Within PBEsol on HSE06 geometries, the model's 3 C atoms bonded to three Si and one O in the 4H-SiC in a stack of atomistic model 3 of SiO$_2$ on the basal planes of 4H-SiC (remark: atoms' shifts narrowly missed their lab check; one small model of the interface) is found to have a mean initial-state C 1s binding-energy shift (relative to the mean line inside the 4H-SiC) of 1.31 eV, a lowest initial-state C 1s binding-energy shift (relative to the mean line inside the 4H-SiC) of 1.21 eV and a highest initial-state C 1s binding-energy shift (relative to the mean line inside the 4H-SiC) of 1.37 eV. The model's 4 C atoms bonded to three C and one H in the diamond in a stack of SiO2 on diamond(111) was studied in PBEsol on HSE06 geometries (remark: atoms' shifts narrowly missed their lab check; one small model of the interface), where its mean initial-state C 1s binding-energy shift (relative to the mean line inside the diamond) equals -0.96 eV, its lowest initial-state C 1s binding-energy shift (relative to the mean line inside the diamond) equals -0.97 eV and its highest initial-state C 1s binding-energy shift (relative to the mean line inside the diamond) equals -0.94 eV.